DFT results

[optB88-vdW] Sn2SSe3 in #10, +2.4% (001) biaxial strain: computed band gap = 0.2 eV
[PET-OMat-S (machine-learned potential)] AlInSc3N5 in #15: bulk modulus = 197 GPa